Computed values

We ran PBEsol on Ti$_5$Ge (Cmmm, No. 65) (on the lattice of Ti5Sn) and found that its lowest optical phonon frequency at Γ (imaginary shown as negative) is 138.2 cm-1. We ran r2SCAN on GaAl2BN4 (I-42m) (at 9 GPa) and found that its unit cell dimension a is 4.196 Å, its unit cell dimension c is 8.205 Å, its ρ is 4.379 g/cm^3, its mean NN distance is 1.705 Å, its minimum first-shell coordination distance d$_{min}$ of B is 1.599 Å and its maximum first-shell bond length around boron is 1.599 Å. We ran PBEsol on CaMg$_2$P$_2$O$_8$ (R$\bar{3}$, No. 148) and found that its stiffness matrix element C33 is 80.18 GPa, its stiffness matrix element C44 is 45.45 GPa, its VRH Poisson's ratio is 0.258, its aggregate compressional wave velocity V$_P$ is 6.679 km s⁻¹, its transverse elastic wave velocity in the polycrystal is 3.815 km s⁻¹ and its Θ$_D$ (elastic) is 574.2 K. When MgPd$_2$Cu (Fm$\bar{3}$m, No. 225) is calculated with HISS+SOC (remark: without LO-TO splitting), the highest Γ-point phonon frequency is 277 cm-1. When TaW$_4$ (R$\bar{3}$m, No. 166) (+1% biaxial strain in the (11-20) plane) is calculated with r²SCAN+SOC, the average DOS within approximately ±0.2 eV of the Fermi level is 0.353 states/eV per atom, the strain energy is 4.587 meV atom⁻¹ and the mean in-plane stress (negative in compression) is 4.633 GPa. When CsInF$_3$ (Fm$\bar{3}$m, No. 225) is calculated with r2SCAN, the volume per atom is 21 Å3/atom. We ran RS-DDH on Mo$_3$S$_5$Se (P3m1, No. 156) and found that its calculated energy band gap is 1.0 eV. When Ca2ZnNi2 (Immm) (+0.8% biaxial strain in the (100) plane) is calculated with HSE06 (remark: without LO-TO splitting), the highest Γ-point phonon frequency is 207 cm-1. When LiBaSb (P6$_3$/mmc, No. 194) is calculated with PBEsol, the lowest optical phonon frequency at Γ (imaginary shown as negative) is 64.05 cm-1, the directionally averaged lattice thermal conductivity κ$_L$ at room temperature is 2.685 W/m·K, the lattice contribution to the thermal conductivity normal to the c axis at room temperature is 2.751 W/m·K, the c-axis phonon thermal conductivity κ$_{ph}$ at room temperature is 2.552 W/m·K and the lattice thermal conductivity (κ$_{xx}$ + κ$_{yy}$ + κ$_{zz}$)/3 at room temperature with one isotope per element is 2.768 W/m·K. We ran LDA on Zr2As (I4/mmm) and found that its average DOS within approximately ±0.2 eV of the Fermi level is 0.620 states/eV per atom. We ran r²SCAN+D3(BJ) on V$_2$MoTe$_6$ (C2/m, No. 12) (-0.75% uniaxial strain along [010]) and found that its strain energy is 0.553 meV atom⁻¹ and its longitudinal stress in uniaxial tension (+) or compression (−) is -0.838 GPa. When ordered ZnS$_{0.5}$Te$_{0.5}$ (P3m1, No. 156) (+3% uniaxial strain along [11-20]) is calculated with HSE06, the unit cell dimension a is 4.096 Å, the unit cell dimension c is 13.31 Å, the ρ is 4.888 g/cm^3, the mean NN distance is 2.449 Å, the minimum first-shell coordination distance d$_{min}$ of Te is 2.589 Å and the maximum first-shell bond length around tellurium is 2.656 Å.